compound & space group & system & method & atomic volume [Å^3/atom] \\
\hline
Cr$_{7}$Ge & Pm$\bar{3}$, #200 & +1% biaxial strain parallel to (001) & DFT (PBEsol) & 11.7 \\
InGa$_{2}$PSb$_{2}$ & P3m1, #156 & - & r2SCAN+SOC & 27.9 \\
Y2HfIn3 & P4/mmm & - & WC & 23.7 \\
Ru$_{4}$NiPdAl$_{4}$ & Amm2, #38 & -1% uniaxial strain parallel to [001] & HSE06 hybrid DFT & 13.1 \\
Sn4Se3S & Cm & - & DFT (PBEsol) & 30.9 \\
Sc$_{2}$Zr$_{2}$Ag & I4/mmm, #139 & - & r2SCAN meta-GGA & 22.1 \\
Li4Cl3Br & Pm-3m & - & WC & 17.3 \\
Zr2CdN & Cmcm & - & optB88-vdW & 17.2 \\